Calculated properties

When CNbO₄ (space group #12) is calculated with r²SCAN+rVV10, the ρ is 3.07 g cm⁻³, the E_hull (compound itself excluded from the hull) is 86 meV per atom and the cohesive energy Ec is 6.46 eV/atom. When HgS₃Te (space group #2) is calculated with r²SCAN, the ρ is 5.35 g cm⁻³ and the cohesive energy Ec is 2.35 eV/atom. We ran optB86b-vdW on AlMgS₅ScZn (space group #156) and found that its ρ is 2.95 g cm⁻³ and its E_hull (compound itself excluded from the hull) is 81 meV per atom. When C₃Mg₂Mn₂ (space group #12) is calculated with r²SCAN, the ρ is 4.10 g cm⁻³, the E_hull (compound itself excluded from the hull) is 196 meV per atom, the cohesive energy Ec is 4.51 eV/atom and the D(EF) is 0.31 per eV per atom. We ran r²SCAN on Be₁₂C₁₀Cr₂Ta₃ (space group #123) and found that its ρ is 6.64 g cm⁻³, its cohesive energy Ec is 5.90 eV/atom and its D(EF) is 0.123 per eV per atom. We ran r²SCAN on magnesium hafnate (space group #7) and found that its ρ is 7.27 g cm⁻³ and its cohesive energy Ec is 6.71 eV/atom. We ran r²SCAN on B₂Fe₃Ni (space group #42) and found that its ρ is 7.62 g cm⁻³, its cohesive energy Ec is 5.41 eV/atom and its D(EF) is 0.365 per eV per atom. We ran r²SCAN+rVV10 on Pb2F3 (space group Pmmn) and found that its ρ is 8.44 g cm⁻³, its E_hull (compound itself excluded from the hull) is 38 meV per atom, its cohesive energy Ec is 4.07 eV/atom and its D(EF) is 0.05 per eV per atom. When DyFe₈Mo₄ (space group #139) is calculated with r²SCAN, the ρ is 8.95 g cm⁻³, the E_hull (compound itself excluded from the hull) is 74 meV per atom and the D(EF) is 0.62 per eV per atom. When Ag₂O₃Sr₂ (space group #59) is calculated with r²SCAN, the ρ is 5.25 g cm⁻³, the E_hull (compound itself excluded from the hull) is 161 meV per atom and the cohesive energy Ec is 4.20 eV/atom. We ran r²SCAN+rVV10 on Sb₂Si₂Te (space group #14) and found that its ρ is 4.83 g cm⁻³, its E_hull (compound itself excluded from the hull) is 103 meV per atom, its cohesive energy Ec is 3.49 eV/atom and its D(EF) is 0.19 per eV per atom. We ran r²SCAN on AgTi (space group #164) and found that its ρ is 7.44 g cm⁻³, its cohesive energy Ec is 3.71 eV/atom and its D(EF) is 0.70 per eV per atom. We ran r²SCAN on Ge₂ScV₂Y (space group #129) and found that its ρ is 5.51 g cm⁻³, its cohesive energy Ec is 4.90 eV/atom and its D(EF) is 0.283 per eV per atom. We ran r²SCAN+U+rVV10 on Cl₂I₄Rb₂V (space group #12) and found that its ρ is 4.21 g cm⁻³ and its E_hull (compound itself excluded from the hull) is 82 meV per atom. We ran r²SCAN on CaMg₃Nb₅ (space group #11) and found that its ρ is 4.97 g cm⁻³, its E_hull (compound itself excluded from the hull) is 62 meV per atom, its cohesive energy Ec is 4.36 eV/atom and its D(EF) is 0.94 per eV per atom. We ran PBEsol on FeNiAs (space group P4/nmm) and found that its ρ is 8.60 g cm⁻³, its E_hull (compound itself excluded from the hull) is 62 meV per atom and its D(EF) is 0.71 per eV per atom. We ran r²SCAN+rVV10 on zinc telluride (space group #136) and found that its ρ is 5.42 g cm⁻³, its E_hull (compound itself excluded from the hull) is 67 meV per atom and its cohesive energy Ec is 2.56 eV/atom. As measured, ZnTe (ZnS type, F-43m) has a cohesive energy of 109 kcal/mol (atomization enthalpy at 298 K, thermochemical cycle). As measured, ZnTe (zincblende, F-43m) has a density of 5.64 g/cm³. We ran r²SCAN+rVV10 on F₇GaHf (space group #4) and found that its ρ is 5.87 g cm⁻³, its E_hull (compound itself excluded from the hull) is 22 meV per atom and its cohesive energy Ec is 5.34 eV/atom. We ran r²SCAN on Ga₃LaO₆ (space group #146) and found that its ρ is 5.42 g cm⁻³, its E_hull (compound itself excluded from the hull) is 187 meV per atom and its cohesive energy Ec is 5.29 eV/atom. We ran r²SCAN on Fe₇Ti₆Zn₅ (space group #166) and found that its ρ is 6.68 g cm⁻³, its E_hull (compound itself excluded from the hull) is 21 meV per atom, its cohesive energy Ec is 4.01 eV/atom and its D(EF) is 0.45 per eV per atom. When Cu₃Ni₃Te (space group #143) is calculated with r²SCAN, the ρ is 8.11 g cm⁻³, the E_hull (compound itself excluded from the hull) is 126 meV per atom, the cohesive energy Ec is 3.92 eV/atom and the D(EF) is 0.63 per eV per atom. When rhombohedral lanthanum ferrite is calculated with r²SCAN+U, the ρ is 6.63 g cm⁻³ and the E_hull (compound itself excluded from the hull) is 6 meV per atom. Experimentally, LaFeO3 (orthorhombic perovskite, Pbnm setting, Pnma) has a density of 6.656 g/cm³ (X-ray density). When NbVS3 (space group P-3) is calculated with r²SCAN+rVV10, the ρ is 4.60 g cm⁻³, the E_hull (compound itself excluded from the hull) is 7 meV per atom, the cohesive energy Ec is 5.55 eV/atom and the D(EF) is 0.14 per eV per atom. We ran r²SCAN+rVV10 on CaAs (space group P-62m) and found that its ρ is 3.67 g cm⁻³, its E_hull (compound itself excluded from the hull) is -35 meV per atom and its cohesive energy Ec is 3.93 eV/atom. When F₁₃KZr₃ (space group #166) is calculated with r²SCAN+rVV10, the ρ is 3.98 g cm⁻³, the E_hull (compound itself excluded from the hull) is 54 meV per atom and the cohesive energy Ec is 5.74 eV/atom. We ran r²SCAN on CoCrLaSi₂ (space group #129) and found that its ρ is 5.85 g cm⁻³, its E_hull (compound itself excluded from the hull) is 16 meV per atom, its cohesive energy Ec is 4.87 eV/atom and its D(EF) is 0.50 per eV per atom. We ran r²SCAN on LiCa12Ni5Al2O24 (space group R32) and found that its ρ is 4.10 g cm⁻³, its E_hull (compound itself excluded from the hull) is 42 meV per atom, its cohesive energy Ec is 5.37 eV/atom and its D(EF) is 0.20 per eV per atom. We ran r²SCAN+rVV10 on MgO₄SnZr (space group #14) and found that its ρ is 5.11 g cm⁻³, its E_hull (compound itself excluded from the hull) is 105 meV per atom and its cohesive energy Ec is 6.05 eV/atom. We ran r²SCAN on CuLa₂N₄Si (space group #2) and found that its ρ is 5.88 g cm⁻³, its E_hull (compound itself excluded from the hull) is 131 meV per atom, its cohesive energy Ec is 5.57 eV/atom and its D(EF) is 0.08 per eV per atom. We ran r²SCAN on BaFeTe₃ (space group #63) and found that its ρ is 5.38 g cm⁻³, its E_hull (compound itself excluded from the hull) is 72 meV per atom, its cohesive energy Ec is 3.54 eV/atom and its D(EF) is 0.24 per eV per atom. When ISV (space group #12) is calculated with r²SCAN+rVV10, the ρ is 4.74 g cm⁻³ and the cohesive energy Ec is 4.14 eV/atom. We ran r²SCAN on IrO₆Pt₂ (space group #164) and found that its ρ is 10.38 g cm⁻³, its E_hull (compound itself excluded from the hull) is 138 meV per atom, its cohesive energy Ec is 4.54 eV/atom and its D(EF) is 0.26 per eV per atom.